First-principles data

When the recoil ejection of S from the surface of bare zinc-blende ZnS(110) (kick along the outward normal to the S atom, which has 4 S-Zn bonds to the surface and lies 2.05 Å below the highest atom, 1.22 nm² cell at 0 K) is calculated with r2SCAN molecular dynamics (remark: not checked against measurements; it probably has to squeeze past another atom; from the kinematics of one elastic head-on hit from behind, so not a sputtering threshold), the lowest helium ion kinetic energy that can impart the threshold recoil is 25.2 eV, the lowest neon ion kinetic energy that can impart the threshold recoil is 10.5 eV, the lowest argon ion kinetic energy that can impart the threshold recoil is 10.1 eV, the lowest krypton ion kinetic energy that can impart the threshold recoil is 12.4 eV, the lowest xenon ion kinetic energy that can impart the threshold recoil is 15.7 eV and the knock-on threshold (incident electron energy) is 129 keV.

We ran r2SCAN molecular dynamics on the recoil ejection of Cl from the surface of hydroxylated α-Al2O3(0001), with 15.3 bridging OH per nm², then modified (OH replaced by Cl: 0.7 per nm²) (kick along the outward normal to the Cl atom, which has 1 Cl-Al bond to the surface and is outermost, 1.37 nm² cell at 0 K) (remark: not checked against measurements; it probably comes clear as an ion, and the cost of making it neutral is counted; from the kinematics of one elastic head-on hit from behind, so not a sputtering threshold) and found that its lowest helium ion kinetic energy that can impart the threshold recoil is 17.1 eV, its lowest neon ion kinetic energy that can impart the threshold recoil is 6.76 eV, its lowest argon ion kinetic energy that can impart the threshold recoil is 6.27 eV, its lowest krypton ion kinetic energy that can impart the threshold recoil is 7.48 eV, its lowest xenon ion kinetic energy that can impart the threshold recoil is 9.33 eV and its knock-on threshold (incident electron energy) is 92.6 keV.

When the recoil ejection of Cl from the surface of Mo(110), with half a layer of O in threefold hollows (2×1), then modified (added Cl: 3.6 per nm²) (kick along the outward normal to the Cl atom, which has 3 Cl-Mo bonds to the surface and is outermost, 1.12 nm² cell at 0 K) is calculated with r2SCAN molecular dynamics (remark: this method missed its lab check on differences between elements' cohesive energies; from the kinematics of one elastic head-on hit from behind, so not a sputtering threshold), the lowest helium ion kinetic energy that can impart the threshold recoil is 11.4 eV, the lowest neon ion kinetic energy that can impart the threshold recoil is 4.50 eV, the lowest argon ion kinetic energy that can impart the threshold recoil is 4.18 eV, the lowest krypton ion kinetic energy that can impart the threshold recoil is 4.98 eV, the lowest xenon ion kinetic energy that can impart the threshold recoil is 6.22 eV and the knock-on threshold (incident electron energy) is 63.3 keV.

We ran r2SCAN molecular dynamics on the recoil ejection of O from the surface of reconstructed, unterminated β-Ga<sub>2</sub>O<sub>3</sub>(010) slab (kick along the outward normal to the O atom, which has 3 O-Ga bonds to the surface and lies 1.53 Å below the highest atom, 1.37 nm² cell at 0 K) (remark: not checked against measurements; it probably has to squeeze past another atom; from the kinematics of one elastic head-on hit from behind, so not a sputtering threshold) and found that its lowest helium ion kinetic energy that can impart the threshold recoil is 13.2 eV, its lowest neon ion kinetic energy that can impart the threshold recoil is 8.55 eV, its lowest argon ion kinetic energy that can impart the threshold recoil is 10.3 eV, its lowest krypton ion kinetic energy that can impart the threshold recoil is 15.7 eV, its lowest xenon ion kinetic energy that can impart the threshold recoil is 21.8 eV and its knock-on threshold (incident electron energy) is 58.2 keV.

We ran r2SCAN molecular dynamics on the recoil ejection of O from the surface of bare (110) surface of rutile SnO<sub>2</sub> (kick 50° from the outward normal at a random open azimuth to the O atom, which has 2 O-Sn bonds to the surface and is outermost, 1.29 nm² cell at 0 K) (remark: not checked against measurements; not converged with the k-mesh; a weaker kick sends it skimming sideways, and might free it in the end; from the kinematics of one elastic head-on hit from behind, so not a sputtering threshold) and found that its lowest helium ion kinetic energy that can impart the threshold recoil is 11.2 eV, its lowest neon ion kinetic energy that can impart the threshold recoil is 7.28 eV, its lowest argon ion kinetic energy that can impart the threshold recoil is 8.80 eV, its lowest krypton ion kinetic energy that can impart the threshold recoil is 13.3 eV, its lowest xenon ion kinetic energy that can impart the threshold recoil is 18.6 eV and its knock-on threshold (incident electron energy) is 49.9 keV.